Zr4ZnIn (C2/m)
functional: vdW-DF-C09
computed band gap: 0.00 eV

Au6Ag2In (C2/m)
functional: PET-OMAD-S (machine-learned potential)
atomic volume: 17.2 A^3/atom

CaRuGa2 (Pnma)
functional: DFT (PBEsol)
remark: without LO-TO splitting
top zone-centre optical mode: 266 1/cm

K2ScTlCl6 (R3), Sr-for-K substitution (site 1 of 2), 1 of 8 replaced
functional: PET-OMat-S (machine-learned potential)
ΔE_sub: -1.14 eV

ordered Al0.875In0.125P (P-3m1)
functional: PET-OMat-S (machine-learned potential)
polycrystalline shear wave velocity: 2.977 km/s
θ_D^el: 388.4 K

ScPt2Si2 (P4/nmm), (100) surface, 7.7 Å film
functional: r²SCAN+SOC
remark: doubtful: it includes the strain energy of another functional's geometry
specific surface energy: 1.64 J/m²

Sr3Au2Sn (P4/mmm)
functional: DFT (r2SCAN)
elastic constant C33: 65.14 GPa
elastic constant C44: 21.76 GPa
ν (Hill average): 0.278
polycrystalline longitudinal elastic wave velocity v_l: 3.067 km/s
polycrystalline shear wave velocity: 1.700 km/s
θ_D^el: 182.9 K

(110)-oriented CoPt2Cu surface (P4/mmm), 7.6 Å slab
functional: hybrid DFT (HSE06)
remark: doubtful: the cells may be in different spin or electronic states, so their differences needn't come from the stated change
average DOS within approximately ±0.2 eV of the Fermi level: 0.317 states/eV per atom
spin polarization near E_F: -18.48 %
max. atomic spin moment m_s: 2.538 Bohr magnetons

Si5Ge4Sn (Cm), neutral Ge interstitial, 30-atom cell, from the pure elements
functional: hybrid DFT (HSE06)
remark: doubtful: it includes the strain energy of another functional's geometry
ΔE_f: 4.28 eV

K2CdGeSe4, (100) film, about 8 Å thick (on the ordered crystal's own axes)
functional: PBEsol+D3(BJ)
ionization potential: 5.34 eV

ordered RhGa0.25Al0.75 (P4/mmm)
functional: DFT (r2SCAN)
atomic volume: 13.3 A^3/atom

In4BiTe3 (I4/mmm), I substituting for Te (site 1 of 2), 1 in 12
functional: DFT (r2SCAN)
average DOS within approximately ±0.4 eV of the Fermi level: 0.368 states/eV per atom

NaScP2S6 (Fdd2), I-for-S substitution (site 2 of 3), 1 of 24 replaced
functional: r²SCAN+D3(BJ)
computed maximum gap around the Fermi energy: 1.182 eV
computed HOMO-LUMO gap: 0.777 eV

Ti3Ru2Cu (P4/mmm), Pd-for-Cu substitution, 1 of 4 replaced
functional: DFT (r2SCAN)
average DOS within approximately ±0.4 eV of the Fermi level: 0.618 states/eV per atom

TiPtSe3Te (P3m1), neutral Se antisite on the Te site, calculated in a cell of 24 atoms
functional: r²SCAN+rVV10
average DOS within approximately ±0.4 eV of the Fermi level: 0.389 states/eV per atom

Ti3C2Si (P63/mmc), Gd-for-Ti substitution (6-fold site), 1 of 24 replaced
functional: HISS
average DOS within approximately ±0.4 eV of the Fermi level: 0.244 states/eV per atom
spin polarization near E_F: 1.78 %
net spin magnetic moment per cell: 8.222 Bohr magnetons
max. atomic spin moment m_s: 6.930 Bohr magnetons